| formula | space group | case | method | remark | density of states within about 0.2 eV of the Fermi level [states/eV per atom] |
|---|---|---|---|---|---|
| (100)-oriented Sb1 Sc1 Y1 surface | P4/nmm | 10.7 Å thick film | HSE03 | - | 0.902 |
| (100)-oriented Hf2 In1 Rh2 surface | P4/mbm | 7.5 Å thick film | r2SCAN | doubtful | 0.705 |